Task: estimate the RPBE on rescaled r2SCAN geometries result for one I atom captured by the Ti monovacancy in TiSi [Pnma, #62] (I adjacent to 6 Si and 4 Ti, with off-site displacement of host Si) (remark: not checked against measurements; the lowest interstitial has a host atom off its site, which may take a high barrier to reach; in the undisturbed crystal it would dissolve less, bind to vacancies much more strongly and perhaps move faster; the small cell strains the interstitial, raising its energy).
Answer: interstitial I–vacancy binding energy without zero-point correction (positive = attractive) 5.06 eV and energy released when the vacancy captures an interstitial I atom (positive if exothermic, with r²SCAN zero-point correction) 5.06 eV

Task: estimate the r2SCAN+rVV10 on rescaled r2SCAN geometries result for one I atom captured by the Ir monovacancy in IrAl [Pm-3m, #221] (iodine with 8 Al and 6 Ir in its coordination shell) (remark: not checked against measurements; the real crystal is probably full of vacancies, unlike this ideal one; the small cell strains the interstitial, raising its energy).
Answer: interstitial I–vacancy binding energy without zero-point correction (positive = attractive) 6.53 eV and energy released when the vacancy captures an interstitial I atom (positive if exothermic, with r²SCAN zero-point correction) 6.54 eV

Task: estimate the PBEsol on rescaled r2SCAN geometries result for one I atom captured by the Al monovacancy in OsAl [Pm-3m, #221] (iodine with 8 Os and 6 Al in its coordination shell) (remark: not checked against measurements; the lowest interstitial has a host atom off its site, which may take a high barrier to reach; the small cell strains the interstitial, raising its energy; the lone vacancy reconstructs, with one Os atom moved from its own site to a site of Al).
Answer: interstitial I–vacancy binding energy without zero-point correction (positive = attractive) 8.67 eV and energy released when the vacancy captures an interstitial I atom (positive if exothermic, with r²SCAN zero-point correction) 8.67 eV